{"formula": "reaction Co(iPr-amd)2* → Co(iPr-amd)* + iPr-amd* on Si-terminated CoSi2(111) precovered with 4.0 I per nm²", "case": "1.49 nm² cell, iPr-amd: N,N'-diisopropylacetamidinate", "xc": "harmonic transition-state theory on r2SCAN+rVV10//rev-vdW-DF2", "remark": "the same calculation in rev-vdW-DF2 missed its lab check on clean surfaces' barriers; a lower path may have been missed; may be too fast, as any rise to the separated fragments isn't counted; may be bound too weakly, as this method favours another spin", "decadic logarithm of the forward rate coefficient in s⁻¹ at 200 °C": -0.2, "decadic logarithm of the forward rate coefficient in s⁻¹ at 300 °C": 1.7, "decadic logarithm of the forward rate coefficient in s⁻¹ at 400 °C": 3.0}
{"formula": "HfO2 layer on the (001) surface of silicon", "case": "added Sb atom (bonded to 1 O at 2.02 Å and 2 Si at 2.61 to 2.62 Å; 0.1 Å into the Si from the interface) at a Si dangling bond (backed by two Si and one O) with Sb in place of the Si (charge 0; 0.1 Å into the Si from the interface) in a stack", "xc": "HSE06 ΔSCF", "remark": "atoms' shifts narrowly missed their lab check; one small model of the interface", "difference of the Sb 3d binding energy from that of gaseous SbH3 (the solid's counted from the valence band maximum of Si, and the gas's from the vacuum level) [eV]": -7.11}
{"formula": "thermal ALD of Ru on Ru(10-11) from Ru(Me-amd)2(CO)2, then O3, then H2", "case": "doses: 10 Pa for 2 s then 100 Pa for 10 s then 100 Pa for 10 s, with 5 s purges, Me-amd: N,N'-dimethylacetamidinate", "xc": "a mean-field microkinetic model on r2SCAN+rVV10//rev-vdW-DF2 (worse than guessing on published processes)", "remark": "this model missed its lab check; the precursor already loosens a ligand as it lands; the model has no sink for the precursor's carbon, so any that stays limits growth; no sign that the precursor is stable; saturation is unsure, as dense layers rebuild the surface", "highest temperature of the ALD window, scanned from 50 to 400 °C [°C]": 400}
{"formula": "decomposition of surface-bound SiH4 to surface-bound SiH3 and H on Rh(211) with 5.6 coadsorbed Cl atoms per nm²", "case": "in-plane cell area 1.07 nm²", "xc": "harmonic transition-state theory on RPBE//rev-vdW-DF2", "remark": "an adsorbed state may be short-lived; no saddle, as the path falls straight to the products", "log10 of the site-normalized backward rate constant in s⁻¹ at unit coverages, 300 °C": -3.2}
{"formula": "gaseous GeCl3(OAc)", "case": "name: (acetato)trichlorogermane", "xc": "binary-encounter-Bethe (BEB) theory on G0W0 levels//ωB97X-D3(BJ)", "remark": "not checked against measurements", "electron energy at the peak of the ionisation cross section [eV]": 76}
{"formula": "m-HfO2", "case": "nearest-neighbor N_O–V_O pair, O sites: CN = 3 to Hf, d_avg = 2.08 Å, and CN = 3 to Hf, d_avg = 2.08 Å, M = 1 μB (q = +2), 0 μB (q = +1), metastable at q = +1", "xc": "r2SCAN + one-dimensional multiphonon theory with HSE06 coupling", "remark": "one charge is never the lowest (negative U); the host also self-traps holes; from an extrapolated curve; such values missed their lab check badly, and real capture can be far faster", "direct multiphonon hole capture cross-section at 300 K, charge state +1 [cm²]": 2.5e-17}
{"formula": "4H-SiC", "case": "point defect Ir_i, 4H polytype, charge 0, spin 1/2, about C1 symmetry, nucleus: C with 4 Si at 1.82 to 1.90 Å, 2.84 Å from the atom with the most spin", "xc": "HSE", "principal ¹³C hyperfine coupling constant of smallest magnitude [MHz]": 15.8, "A(¹³C) principal value (second largest in magnitude) [MHz]": 16.1, "¹³C hyperfine tensor eigenvalue with the largest absolute value [MHz]": 24.8, "core-polarization correction to the ¹³C Fermi-contact hyperfine coupling [MHz]": -2.53}
{"formula": "gaseous V(SiH3)3", "case": "name: tris(silyl)vanadium", "xc": "G0W0@ωB97X-D3(BJ)//ωB97X-D3(BJ)", "remark": "not checked against measurements", "binding energy of the occupied level numbered 7 from the HOMO, degenerate sets counted once [eV]": 11.1, "binding energy of the occupied level numbered 8 from the HOMO, degenerate sets counted once [eV]": 11.1, "binding energy of the occupied level numbered 9 from the HOMO, degenerate sets counted once [eV]": 11.2, "binding energy of the occupied level numbered 10 from the HOMO, degenerate sets counted once [eV]": 11.3, "binding energy of the occupied level numbered 11 from the HOMO, degenerate sets counted once [eV]": 12.7, "binding energy of the occupied level numbered 12 from the HOMO, degenerate sets counted once [eV]": 12.8}
{"formula": "TiAl3", "sg": "#139", "case": "Cd diffusion by exchange with a vacancy, replacing aluminum, with an aluminum-site vacancy as its partner", "xc": "PBEsol on r2SCAN geometries", "remark": "not checked against measurements; the host rearranges differently round the pair and the lone vacancy; in the lowest pair an atom of Ti has filled the Al vacancy and left its own site empty", "solute–vacancy binding energy (positive = attractive) [eV]": 0.25}
{"formula": "a-InGaZnO4 obtained at a quenching rate of 270 K ps⁻¹", "case": "O atom (neighbours Zn at 1.93 Å (which has 4 O), Zn at 1.94 Å (3 O), Zn at 1.98 Å (4 O), In at 2.34 Å (6 O)), sample 6, generated by quenching, no defect introduced, smeared by 1 eV, energy axis anchored to the peak position measured for ZnO", "xc": "r2SCAN with a full core hole", "remark": "not checked against measurements; a learned potential made the glass", "O K-edge XAS peak cross-section (1st of 5 peaks) [Mb]": 1.19, "σ_abs at O K-edge peak 2 of 5 [Mb]": 0.85, "O K-edge XANES intensity at the top of peak 3 of 5 (as a cross section) [Mb]": 0.46, "oxygen K-edge X-ray absorption cross section at peak 4 of 5 [Mb]": 0.49, "oxygen K-edge X-ray absorption cross section at peak 5 of 5 [Mb]": 0.48}
{"formula": "gaseous Sc(Me-amd)(CH3O)Cp", "case": "Me-amd: N,N'-dimethylacetamidinate", "xc": "ωB97X-D3(BJ)", "total dipole moment [D]": 2.72}
{"formula": "In-Ga-O in the amorphous phase (In:Ga at. ratio 1:1)", "case": "O atom (bonded to 2 In and 2 Ga at 2.01 to 2.11 Å), undefected host, quenched structure no. 6", "xc": "HSE06 on r2SCAN geometries", "remark": "such values missed their lab check; a learned potential made the glass", "¹⁷O quadrupolar coupling constant C_Q [MHz]": 2.35}
{"formula": "lone strontium atom on a free-standing one-layer 1T-PtSe2 membrane with one missing Se atom in the top face", "case": "deposited from above, final relaxed position, 47 atoms in the periodic sheet", "xc": "HSE06+rVV10 on r2SCAN+rVV10 geometries", "HOMO energy relative to the vacuum level on the atom's side [eV]": -5.07, "lowest unoccupied level relative to vacuum on the atom side [eV]": -4.11}
{"formula": "Si substituting for Al at the coincidence interface of Al3Sc(111) with Si-terminated 3C-SiC(111)", "case": "A = 1.16 nm² per solute, coincidence lattice of 4:13 surface meshes, azimuthal rotation 13.9°, SiC strained by 4.1% and 4.1%", "xc": "RPBE", "remark": "the same calculation in r2SCAN missed its lab check; an idealized interface, with no sites tried inside the SiC; the conductor would break within itself first", "Rice-Wang change in work of separation per solute atom, solute on the Al3Sc fracture surface (negative if embrittling) [eV]": -0.13}
{"formula": "zircon (ZrSiO4)", "case": "point defect P_Si, charge 0, spin 1/2, about Cs symmetry, nucleus: Zr with 8 O at 2.19 to 2.33 Å, with the most spin", "xc": "HSE", "remark": "hardly checked against measurements for such a metal; this charge is never the stable one; much of the isotropic part may be the PAW potential's error; the isotropic part is numerically unsure by about 3 MHz; the orbital term is left out, and may be large; the isotropic part lacks core polarization", "smallest-magnitude principal value of the ⁹¹Zr hyperfine tensor [MHz]": 134, "⁹¹Zr principal hyperfine coupling constant of intermediate magnitude [MHz]": 134, "⁹¹Zr principal hyperfine coupling constant of largest magnitude [MHz]": 216}
{"formula": "wurtzite AlN", "sg": "#186", "case": "point defect Ru_Al, charge 0, spin 1/2, about C1 symmetry, nucleus: Al with 4 N at 1.84 to 1.89 Å, 3.21 Å from the atom with the most spin", "xc": "DD-PBE0 on HSE06 geometries", "remark": "the isotropic part lacks core polarization", "a_iso(²⁷Al) [MHz]": 17.3, "b(²⁷Al) = (A_∥ − A_iso)/2 [MHz]": 1.50}